DFT results

Calculations on an Au substitutional on Pd (Au_Pd) in kotulskite (PdTe) (substitution level 1/16) with WC (remark: doubtful: it includes the strain energy of another functional's geometry) yield a substitution energy of 0.97 eV.

With LDA, we obtain for a P substitutional on Ge (P_Ge) (3-fold site) in trigonal SnSi2CGe2 (P3m1) (biaxially strained by -2% in the ordered crystal's own (0001) plane, 1 out of 8) (remark: doubtful: it includes the strain energy of another functional's geometry) a substitution energy of 0.02 eV.

With r2SCAN, we obtain for a P substitutional on S (P_S) in erlichmanite (OsS2) (substitution level 1/32) a substitution energy of 0.77 eV.

Calculations on a Ti substitutional on Mg (Ti_Mg) in cubic intermetallic LiMgPtSn (F-43m) (substitution level 1/8) with PBEsol (remark: doubtful) yield a substitution energy of -0.14 eV.

With PBEsol, we obtain for a Ni substitutional on Li (Ni_Li) in tetragonal lithium cobalt chloride Li6CoCl8 (I4/mmm) (substitution level 1/12) (remark: doubtful) a substitution energy of 3.36 eV.

Calculations on a Cd substitutional on Ga (Cd_Ga) (site 2 of 4) in triclinic gallium aluminum antimonide Ga2AlSb3 (P1) (substitution level 1/8) with SevenNet-l3i5 (machine-learned potential) yield a substitution energy of 0.08 eV.

With PBE+D3(BJ), we obtain for Nb substituting for Mo (next to 6 S) in MoSSe (P-6m2) (1 in 8) a substitution energy of -0.79 eV.

With PET-OMat-S (machine-learned potential), we obtain for a Cu substitutional on Zn (Cu_Zn) (site 5 of 5) in rhombohedral magnesium zinc oxide Mg2Zn5O7 (R3m) (substitution level 1/15) a substitution energy of 2.47 eV.

Calculations on a Ga substitutional on Sn (Ga_Sn) in romarchite (SnO) (substitution level 1/16) with SevenNet-l3i5 (machine-learned potential) (remark: doubtful: it includes the strain energy of another functional's geometry) yield a substitution energy of 0.54 eV.

Calculations on a Te substitutional on Se (Te_Se) (site 2 of 7) in monoclinic Pt3TiSSe7 (Pm) (substitution level 1/14) with r2SCAN+D3(BJ) yield a substitution energy of 0.26 eV.

Calculations on a Zn substitutional on Al (Zn_Al) in cubic intermetallic Mo6PtAl (Pm-3) (substitution level 1/4) with PBE yield a substitution energy of 1.07 eV.

With PBE, we obtain for a S substitutional on Br (S_Br) in rhombohedral ordered CsCl0.5Br0.5 (R-3m) (substitution level 1/7) a substitution energy of 3.13 eV.

Calculations on a Se substitutional on Cl (Se_Cl) in orthorhombic CsHClF (Ima2) (substitution level 1/8) with PBEsol yield a substitution energy of 3.21 eV.

With MACE-MPA-0 (machine-learned potential), we obtain for a Zn substitutional on Si (Zn_Si) (next to 2 Co and 2 Ni) in orthorhombic cobalt nickel silicide CoNi2Si6 (Immm) (substitution level 1/24) a substitution energy of 0.39 eV.

With PBE, we obtain for a Sn substitutional on Si (Sn_Si) in beta-Si3N4 (P6_3/m) (substitution level 1/12) a substitution energy of 4.32 eV.

Calculations on a Sn substitutional on Al (Sn_Al) (site 3 of 5) in trigonal ordered W0.5Mo0.5Al5 (P312) (substitution level 1/30) with PBE yield a substitution energy of 1.14 eV.

With LDA, we obtain for a Bi substitutional on Si (Bi_Si) (next to 6 Si, 1 Ti, 3 W and 2 Zr) in orthorhombic zirconium tungsten titanium silicide ZrW2TiSi4 (Pmm2) (substitution level 1/16) a substitution energy of 2.03 eV.

Calculations on a Na substitutional on Li (Na_Li) in tetragonal lithium silver indium telluride LiAgIn2Te4 (I-4) (substitution level 1/4) with PBEsol yield a substitution energy of 0.44 eV.

Calculations on Bi substituting for Te (next to 2 Cd, 1 Mg and 1 Zn) in MgCd2ZnTe4 (Amm2) (1 in 16) with r2SCAN yield a substitution energy of 2.31 eV.

With PBEsol, we obtain for a Zn substitutional on Ga (Zn_Ga) in rhombohedral intermetallic MnGa4 (R-3m) (substitution level 1/24) a substitution energy of 0.14 eV.

With MACE-MPA-0 (machine-learned potential), we obtain for Bi substituting for Sn in SnSi3O8 (Immm) (1 in 4) a substitution energy of 3.75 eV.

Calculations on a Ga substitutional on Zn (Ga_Zn) in trigonal magnesium zinc cadmium oxide Mg3Zn2CdO6 (P31m) (substitution level 1/6) with PET-OMat-S (machine-learned potential) yield a substitution energy of -0.42 eV.

With rev-vdW-DF2, we obtain for Sc substituting for Nb in NbMoSe3Te (P3m1) (1 in 4) a substitution energy of -0.72 eV.

With PBEsol, we obtain for Se substituting for C in Nb2WCN2 (P3m1) (1 in 4) (remark: doubtful: it includes the strain energy of another functional's geometry) a substitution energy of 3.30 eV.

Calculations on a Ru substitutional on Ta (Ru_Ta) (site 1 of 2) in hexagonal ordered Ta0.5Nb0.5C (P-6m2) (substitution level 1/9) with MACE-MPA-0 (machine-learned potential) yield a substitution energy of 2.69 eV.

With PBEsol, we obtain for a S substitutional on P (S_P) in tetragonal SnCa2PCl3 (P4/mmm) (substitution level 1/4) a substitution energy of -0.99 eV.

Calculations on a Cl substitutional on Se (Cl_Se) (site 3 of 3) in monoclinic ordered SnS1.25Se0.75 (Pm) (substitution level 1/6) with PBEsol+D3(BJ) (remark: doubtful: it includes the strain energy of another functional's geometry) yield a substitution energy of -0.78 eV.

Calculations on an Al substitutional on Ga (Al_Ga) in rhombohedral GaBAs2 (R3m) (substitution level 1/7) with r2SCAN (remark: doubtful: it includes the strain energy of another functional's geometry) yield a substitution energy of -0.21 eV.

Calculations on a Hg substitutional on Ga (Hg_Ga) (site 1 of 2) in monoclinic indium gallium aluminum nitride In3Ga2AlN6 (Cm) (substitution level 1/6) with r2SCAN+rVV10 yield a substitution energy of 4.66 eV.

With vdW-DF2, we obtain for an Ag substitutional on Pd (Ag_Pd) in CsCl-type PdLi (Pm-3m) (substitution level 1/16) (remark: doubtful: it includes the strain energy of another functional's geometry) a substitution energy of 0.30 eV.

With PBEsol, we obtain for Ta substituting for V in VCoSi (I-4m2) (under -1% of biaxial strain in the (001) plane (on the ordered crystal's own axes), 1 in 8) a substitution energy of 0.07 eV.

Calculations on a Ge substitutional on In (Ge_In) in rhombohedral indium gallium oxide InGaO3 (R3c) (substitution level 1/8) with optB88-vdW (remark: doubtful: it includes the strain energy of another functional's geometry) yield a substitution energy of 1.18 eV.